r²SCAN run on CoNb2O6 (cobalt niobate) (C2/m, #12) finished: formation energy per atom = -2.47 eV per atom
GGA-PBEsol run on ordered Sr2.5Ca0.5Cd2 (P4/mmm, #123) finished: formation energy per atom = -0.25 eV per atom
LDA run on TiVS3Se (Pm) (remark: doubtful: it includes the strain energy of another functional's geometry) finished: formation energy per atom = -1.13 eV per atom
WC run on ordered Rb1.5KLi0.5As (R-3m, #166) (remark: doubtful: it includes the strain energy of another functional's geometry) finished: formation energy per atom = -0.48 eV per atom
HSE06 run on PdCs2Te2 (Immm, #71) (remark: doubtful: it includes the strain energy of another functional's geometry) finished: formation energy per atom = -0.98 eV per atom
SevenNet-l3i5+D3(BJ) (machine-learned potential) run on C20H10Cl8O4 (P-1) finished: formation energy per atom = -0.26 eV per atom
SevenNet-0 (machine-learned potential) run on Ni3CoPd2Ir2Si4 (Amm2, #38) finished: formation energy per atom = -0.62 eV per atom
r²SCAN run on CuInSTe (R3m) finished: formation energy per atom = -0.41 eV per atom
GGA-PBEsol run on AlCr4 (I4/m, #87) finished: formation energy per atom = -0.06 eV per atom
MACE-MPA-0 (machine-learned potential) run on Pt5Fe (P4/mmm, #123) finished: formation energy per atom = -0.12 eV per atom
r2SCAN+D3(BJ) run on Pt2Sn3S10 (P-3m1, #164) finished: formation energy per atom = -0.54 eV per atom
rVV10 run on Al3GaP4S12Se4 (P1) (remark: doubtful: it includes the strain energy of another functional's geometry) finished: formation energy per atom = -0.56 eV per atom